1. orthorhombic Ta3Mo3Si8 (space group Amm2): LDA (remark: doubtful: it includes the strain energy of another functional's geometry) mixing energy relative to Mo3Si4 and Ta3Si4 in the I4/mmm structure -0.015 meV atom⁻¹